First-principles data

amorphous multicomponent oxide with In, Ga and Zn cations in a mole ratio of 4:2:3, O atom (neighbours Ga at 1.96 Å (which has 5 O), Ga at 2.10 Å (5 O), In at 2.22 Å (6 O)), non-defective cell, melt-quench realization 1, spectrum broadened by 1 eV, photon energies calibrated using the experimental ZnO peak
functional: r2SCAN with half a core hole
remark: not checked against measurements; a learned potential made the glass
peak cross-section of the O K-edge absorption (1st of 3 peaks): 1.24 Mb
peak cross-section of the O K-edge absorption (2nd of 3 peaks): 1.02 Mb
peak cross-section of the O K-edge absorption (3rd of 3 peaks): 0.79 Mb

amorphous In-Ga-Zn oxide (In:Ga:Zn = 2:1:3), Zn atom (neighbours O at 1.89, 1.89 and 1.94 Å; nearest metal Zn at 2.94 Å; 2.18 Å from the defect) at an O vacancy (charge +1; the missing O was bonded to 1 In, 1 Ga and 1 Zn; nearest metals Ga at 2.0 Å, Zn at 2.2 Å, In at 2.3 Å, In at 2.9 Å and Zn at 3.2 Å)
functional: LAK on r2SCAN geometries
remark: not checked against measurements; a learned potential made the glass; the isotropic part lacks core polarization; this form is never the stable one in HSE06
isotropic ⁶⁷Zn hyperfine coupling: 7.9 MHz
principal ⁶⁷Zn hyperfine value (smallest in size): 3.7 MHz
principal ⁶⁷Zn hyperfine value (middle in size): 5.3 MHz
principal ⁶⁷Zn hyperfine value (largest in size): 14.7 MHz

glassy SiO2, reaction Si-O + HBr → Si-Br + H-O of one molecule with one Si-O bond, for one 1.62 Å Si–O bond selected for low product energy, attacked Si coordinated by 4 O, leaving O by 2 Si, Si–O–Si angle 143°
functional: rev-vdW-DF2 on r2SCAN+rVV10 geometries
remark: not checked against measurements; a learned potential made the glass
energy of the molecule beside the bond before it reacts (relative to the free gas and the empty glass): -0.25 eV

water-solvated [As(OH)3] complex, trigonal pyramidal, S = 0
functional: B3LYP-D4/C-PCM with no outer waters
O-H bond length of the most positive H: 0.972 Å
zero-point energy: 103.4 kJ/mol
harmonic wavenumber of the symmetric stretch of the bonds to As: 636 cm-1
coordination number of As: 3